Computed values

crystal	case	functional	remark	vacancy-assisted diffusion activation energy measured from the Ta self-diffusion value (difference of migration barriers, less the binding to the vacancy) [eV]
substitutional Ge on the Ta site in amorphous Ta4N	site-averaged	PBEsol on r2SCAN geometries	not checked against measurements; a learned potential made the glass; other atoms move most in some hops; some hops don't start from their lowest state; some hops differ from the host atom's; sites were chosen for an easy hop of the host's atom	-0.13